{"formula": "silicon(IV) selenide", "sg": "P-3m1, #164", "xc": "r2SCAN meta-GGA", "calculated E_gap [eV]": 0.73, "experiment": "SiSe2 (phase not stated): band gap 2.4 eV"}
{"formula": "K2BaSnI6", "sg": "R3", "case": "-0.8% uniaxial strain along [11-20]", "xc": "HSE06 hybrid DFT", "length of lattice vector a [Å]": 8.724, "unit-cell edge length c [Å]": 22.68, "crystal density [g cm⁻³]": 3.671, "mean NN distance [Å]": 3.289, "minimum distance from Ba to its nearest neighbors [Å]": 3.424, "longest Ba–neighbour distance in the first coordination sphere [Å]": 3.473}
{"formula": "AcN4PZn2", "sg": "I-42m, #121", "xc": "r2SCAN meta-GGA", "static k value": 16.2}
{"formula": "AuMgZn", "sg": "Pm, #6", "case": "lattice parameters set to MgRhZn values", "xc": "AM05", "N(E) within ~0.2 eV of E_F [states/eV per atom]": 0.233}
{"formula": "ordered BeSn0.5Si0.5As2", "sg": "I-4, #82", "case": "biaxially strained by +1.6% in the (110) plane, cell otherwise fixed", "xc": "PET-OMat-S (machine-learned potential)", "remark": "without LO-TO splitting", "maximum zone-center phonon frequency (no LO-TO splitting) [cm⁻¹]": 514}
{"formula": "ordered Cd0.6Zn0.4S0.2Te0.8", "sg": "Imm2, #44", "xc": "WC", "remark": "doubtful: it includes the strain energy of another functional's geometry", "formation energy from the elements [eV atom⁻¹]": -0.40}
{"formula": "AuFeO6Sr2", "sg": "R-3, #148", "xc": "MACE-MPA-0 (machine-learned potential)", "remark": "not the ground state", "average volume per atom [A^3/atom]": 13.0}
{"formula": "F6GaRb3", "sg": "P-1, #2", "xc": "DD-r²SCANH", "calculated E_gap [eV]": 11.94}
{"formula": "InNi6Ta", "sg": "P-6m2, #187", "xc": "HISS", "N(E) within ~0.2 eV of E_F [states/eV per atom]": 0.296}
{"formula": "BiErPt", "sg": "F-43m, #216", "case": "ε_biax = -2% in the (001) plane", "xc": "HSEsol", "magnetic moment [μB per atom]": 1.00}
{"formula": "AuLi3Se2", "sg": "R-3c, #167", "xc": "WC", "calculated E_gap [eV]": 2.02}
{"formula": "NiAs-type titanium monosulphide", "case": "ε_biax = -0.8% in the (10-10) plane", "xc": "HSE06 hybrid DFT", "remark": "without LO-TO splitting", "maximum zone-center phonon frequency (no LO-TO splitting) [cm⁻¹]": 362}
{"formula": "TiMo3", "sg": "P4/mmm", "xc": "DFT-LDA", "average volume per atom [A^3/atom]": 15.0}
{"formula": "ordered AlTe0.75Se0.25At", "sg": "P1, #1", "case": "external pressure of 1 GPa", "xc": "r²SCAN+D3(BJ)", "lowest q = 0 optical phonon frequency ν_opt (minus sign if imaginary) [cm⁻¹]": 26.35}
{"formula": "C2CuLiV4", "sg": "P-6m2, #187", "xc": "HISS", "N(E) within ~0.2 eV of E_F [states/eV per atom]": 0.564}
{"formula": "Cd5Zn", "sg": "P-6m2, #187", "xc": "mBEEF", "remark": "doubtful: it relaxed to a cell whose proportions differ from the given one's by over 8%", "N(E) within ~0.2 eV of E_F [states/eV per atom]": 0.199}
{"formula": "ordered In0.4Ga0.6N", "sg": "Imm2, #44", "xc": "HSE06 hybrid DFT", "formation energy from the elements [eV atom⁻¹]": -0.25}
{"formula": "dimagnesium iron hexahydride", "sg": "Fm-3m, #225", "case": "external pressure of 20 GPa", "xc": "DFT (PBEsol)", "calculated E_gap [eV]": 1.90}
{"formula": "ordered Cs1.5Rb0.5CuP", "sg": "Pm, #6", "xc": "r2SCAN meta-GGA", "conduction-band effective mass [m₀]": 0.41}
{"formula": "CuInMgS4Zn", "sg": "I-4, #82", "xc": "DFT-LDA", "formation energy from the elements [eV atom⁻¹]": -0.89}
{"formula": "Ag3Al5", "sg": "P-6m2, #187", "xc": "DFT-LDA", "remark": "doubtful", "N(E) within ~0.2 eV of E_F [states/eV per atom]": 0.333}
{"formula": "Bi2OSe2", "sg": "C2/m", "xc": "r²SCAN+D3(BJ)", "lowest q = 0 optical phonon frequency ν_opt (minus sign if imaginary) [cm⁻¹]": 38.26}
{"formula": "Ti2Ru4NiAl3", "sg": "P4mm", "xc": "DFT (PBEsol)", "N(E) within ~0.2 eV of E_F [states/eV per atom]": 0.468, "Voigt–Reuss–Hill shear modulus [GPa]": 105.4, "Hill-averaged Young's modulus [GPa]": 271.4, "elastic stiffness coefficient c11 [GPa]": 364.0, "elastic stiffness coefficient c12 [GPa]": 139.0, "elastic stiffness coefficient c13 [GPa]": 135.2}
{"formula": "Ni2Si2Zr", "sg": "I4/mmm, #139", "case": "uniaxial [001] strain of -0.75%", "xc": "DFT (PBEsol)", "phonon resistivity ρ_ph perpendicular to c at room temperature [uOhm cm]": 15.38, "phonon contribution to the c-axis resistivity at room temperature [uOhm cm]": 8.638, "e-ph coupling constant": 0.287, "electron mean free path λ (300 K) [nm]": 8.613}